DFT results

strontium copper indium silicide Sr<sub>2</sub>Cu<sub>2</sub>InSi (P4mm), at the lattice parameters of Sr<sub>2</sub>Ir<sub>2</sub>InSi
functional: rev-vdW-DF2
density of states N(E) averaged over approximately E<sub>F</sub> ± 0.2 eV: 0.550 states/eV per atom

intermetallic RhCu<sub>3</sub> (P-6m2)
functional: HISS+SOC
density of states N(E) averaged over approximately E<sub>F</sub> ± 0.2 eV: 0.331 states/eV per atom
mean carrier speed at the Fermi energy: 8.743 10⁵ m/s

intermetallic NbNiCuAl (F-43m)
functional: PBEsol
density of states N(E) averaged over approximately E<sub>F</sub> ± 0.2 eV: 0.582 states/eV per atom
mean carrier speed at the Fermi energy: 3.801 10⁵ m/s
VRH shear modulus G: 55.45 GPa
Hill Young's modulus E<sub>H</sub>: 151.1 GPa
single-crystal elastic constant C11: 218.8 GPa
single-crystal elastic constant C12: 165.7 GPa

intermetallic IrPt<sub>2</sub>Al<sub>2</sub> (P-3m1)
functional: r²SCAN+rVV10
density of states N(E) averaged over approximately E<sub>F</sub> ± 0.2 eV: 0.230 states/eV per atom

InGa (P-6m2)
functional: v2-sregTM
density of states N(E) averaged over approximately E<sub>F</sub> ± 0.2 eV: 0.452 states/eV per atom
mean carrier speed at the Fermi energy: 13.40 10⁵ m/s

zirconium titanium selenide ZrTi<sub>2</sub>Se<sub>6</sub> (R-3)
functional: optB86b-vdW
density of states N(E) averaged over approximately E<sub>F</sub> ± 0.2 eV: 0.247 states/eV per atom

intermetallic PdZn<sub>3</sub> (Cmcm)
functional: r2SCAN
density of states N(E) averaged over approximately E<sub>F</sub> ± 0.2 eV: 0.302 states/eV per atom

Cd<sub>2</sub>Sn<sub>2</sub>S<sub>3</sub>Te (Amm2)
functional: LDA
density of states N(E) averaged over approximately E<sub>F</sub> ± 0.2 eV: 0.241 states/eV per atom

Sr2Mg2Au2Si3Ge (C2)
functional: WC
density of states N(E) averaged over approximately E<sub>F</sub> ± 0.2 eV: 0.247 states/eV per atom

intermetallic BaZnSn (P6<sub>3</sub>/mmc)
functional: r2SCAN
density of states N(E) averaged over approximately E<sub>F</sub> ± 0.2 eV: 0.195 states/eV per atom
intraband plasma frequency ω<sub>p</sub> (isotropic average): 1.525 eV
unscreened plasma energy in the basal plane: 1.761 eV
c-axis Drude plasma frequency: 0.879 eV
(ρλ)_avg over directions: 100.7 10⁻¹⁶ Ω m²
in-plane ρ<sub>0</sub> × λ (⊥ c): 80.97 10⁻¹⁶ Ω m²

aluminum tantalum carbide Al<sub>2</sub>TaC<sub>3</sub> (P-3m1), (10-10) plane strained biaxially by -1%
functional: WC
density of states N(E) averaged over approximately E<sub>F</sub> ± 0.2 eV: 0.303 states/eV per atom

intermetallic Ru<sub>4</sub>PtAl<sub>5</sub> (P4/mmm)
functional: r²SCAN+rVV10
density of states N(E) averaged over approximately E<sub>F</sub> ± 0.2 eV: 0.588 states/eV per atom